DFT results

## zinc-blende InP, N-O pair (N(P)–O(P)), charge 0, spin 1/2, about Cs symmetry, nucleus: In with 1 N at 2.23 Å and 3 P at 2.58 to 2.59 Å, 3.72 Å from the atom with the most spin
r2SCAN on HSE06 geometries results
Voronoi spin population of the atom: 0.017 electrons

## monoclinic HfO2 (space group P2_1/c), Si-Sr pair (Si(Hf)–Sr(Hf)), charge -1, spin 1/2, about C1 symmetry, nucleus: Hf with 7 O at 1.99 to 2.27 Å, 2.16 Å from the atom with the most spin
DD-PBE0 on HSE06 geometries results
remark: this charge is never the stable one
Voronoi spin population of the atom: -0.013 electrons

## 4H-SiC (space group P63mc), Ge on Si's site next to vanadium (V, which isn't a vacancy) on Si's site, 4H polytype, charge 0, spin 1/2, on the hexagonal site of Si and the quasi-cubic site of Si, about Cs symmetry, nucleus: Si with 4 C at 1.87 to 1.89 Å, 3.05 Å from the atom with the most spin, mean of 2 alike
PBEsol on HSE06 geometries results
Voronoi spin population of the atom: 0.009 electrons

## diamond cubic Si (space group Fd-3m), substitutional Bi, charge 0, spin 1/2, about Td symmetry, nucleus: Si with 4 Si at 2.36 Å, 5.91 Å from the atom with the most spin, mean of 24 alike
DD-PBE0 on HSE06 geometries results
remark: the cell is far too small for this state
Voronoi spin population of the atom: 0.003 electrons

## diamond-cubic Ge (space group Fd-3m), W on Ge's site, at the measured lattice, charge -1, spin 1/2, about D2d symmetry, nucleus: Ge with 4 Ge at 2.45 Å, 6.17 Å from the atom with the most spin, mean of 4 alike
r2SCAN on HSE06 geometries results
Voronoi spin population of the atom: 0.005 electrons

## sinoite (Si2N2O), Bi replacing Si, charge 0, spin 1/2, about C1 symmetry, nucleus: Si with 1 O at 1.61 Å and 3 N at 1.68 to 1.75 Å, 4.83 Å from the atom with the most spin
PBEsol on HSE06 geometries results
Voronoi spin population of the atom: 0.009 electrons

## cubic GaAs, Ga-S pair (Ga(As)–S(As)), charge 0, spin 1/2, about C1 symmetry, nucleus: Ga with 1 Ga at 2.43 Å and 3 As at 2.46 to 2.51 Å, 2.43 Å from the atom with the most spin
HSE06 results
remark: sensitive to the k-mesh
Voronoi spin population of the atom: 0.067 electrons
net s-electron spin within the atom's projector augmented-wave sphere: 0.013 electrons
local p-channel spin population (PAW-sphere projection): 0.045 electrons
d-projected spin magnetization within the atom's PAW sphere: 0.007 electrons

## 3C-GaP, O-Si pair (O(P)–Si(Ga)), charge -1, spin 1/2, about C1 symmetry, nucleus: P with 4 Ga at 2.35 to 2.57 Å, 5.22 Å from the atom with the most spin
PBEsol on HSE06 geometries results
remark: this charge is never the stable one
Voronoi spin population of the atom: 0.050 electrons

## A-La2O3, N-vacancy pair (N(O)–V(O)), charge 0, spin 1/2, on the O site with 6 La at a mean 2.73 Å and the O site with 4 La at a mean 2.39 Å, about Cs symmetry, nucleus: La with 7 O at 2.35 to 2.75 Å, 3.82 Å from the atom with the most spin, mean of 2 alike
PBEsol on HSE06 geometries results
Voronoi spin population of the atom: 0.001 electrons

## diamond (C), Mg-Si pair (Mg(C)–Si(C)), charge -1, spin 1/2, about Cs symmetry, nucleus: C with 3 C at 1.45 to 1.53 Å and 1 Mg at 1.83 Å, 2.3 Å from the atom with the most spin
r2SCAN on HSE06 geometries results
Voronoi spin population of the atom: 0.278 electrons

## wurtzite AlN (space group P63mc), Y on Al's site next to Zr on Al's site, charge 0, spin 1/2, about Cs symmetry, nucleus: Y with 5 N at 2.16 to 2.93 Å, part of the defect, 3.15 Å from the atom with the most spin
r2SCAN on HSE06 geometries results
Voronoi spin population of the atom: 0.101 electrons

## beta-Si3N4, Rh replacing Si, charge -1, spin 1, about C1 symmetry, nucleus: Rh with 4 N at 1.91 to 2.05 Å, part of the defect and with the most spin
HSE06 results
Voronoi spin population of the atom: 1.266 electrons
net s-electron spin within the atom's projector augmented-wave sphere: 0.003 electrons
local p-channel spin population (PAW-sphere projection): 0.055 electrons
d-projected spin magnetization within the atom's PAW sphere: 1.134 electrons

## zircon-type ZrSiO4, Al replacing Si, charge 0, spin 1/2, about Cs symmetry, nucleus: Si with 4 O at 1.62 to 1.63 Å, 3.3 Å from the atom with the most spin
HSE06 results
remark: a lower, rearranged state exists
Voronoi spin population of the atom: -0.001 electrons

## α-Al2O3, La-Y pair (La(Al)–Y(Al)), charge +2, spin 1, about C1 symmetry, nucleus: Y with 9 O at 2.03 to 2.83 Å, part of the defect, 6.12 Å from the atom with the most spin
PBEsol on HSE06 geometries results
Voronoi spin population of the atom: -0.003 electrons

## monoclinic ZrO2, Rh replacing Zr, charge 0, spin 1/2, about C1 symmetry, nucleus: Rh with 6 O at 1.90 to 2.21 Å, part of the defect and with the most spin
PBEsol on HSE06 geometries results
Voronoi spin population of the atom: 0.590 electrons

## BN (space group F-43m), C-vacancy pair (C(B)–V(B)), charge +1, spin 3/2, about Cs symmetry, nucleus: B with 4 N at 1.53 to 1.57 Å, 3.08 Å from the atom with the most spin, mean of 2 alike
HSE06 results
Voronoi spin population of the atom: -0.006 electrons
net s-electron spin within the atom's projector augmented-wave sphere: -0.004 electrons
local p-channel spin population (PAW-sphere projection): -0.011 electrons

## hexagonal GaN, Ca replacing Ga, charge +1, spin 1, about Cs symmetry, nucleus: Ga with 4 N at 1.94 to 1.95 Å, 4.68 Å from the atom with the most spin, mean of 2 alike
r2SCAN on HSE06 geometries results
Voronoi spin population of the atom: 0.002 electrons

## ZrHfO4 (space group Pc), F-Ta pair (F(O)–Ta(Hf)), polar orthorhombic phase, Hf and Zr in alternate (001) planes, charge -1, spin 1/2, on the O site with 2 Hf and 2 Zr at a mean 2.19 Å, about C1 symmetry, nucleus: Ta with 6 O at 1.99 to 2.42 Å and 1 Zr at 2.91 Å, part of the defect and with the most spin
r2SCAN on HSE06 geometries results
remark: this charge is never the stable one
Voronoi spin population of the atom: 0.547 electrons

## zinc-blende SiGe (space group F-43m), Hg on Si's site, an ordered alloy, charge 0, spin 1, about C3v symmetry, nucleus: Si with 4 Ge at 2.36 to 2.41 Å, 2.36 Å from the atom with the most spin, mean of 3 alike
r2SCAN on HSE06 geometries results
remark: the ground state is unsure
Voronoi spin population of the atom: 0.009 electrons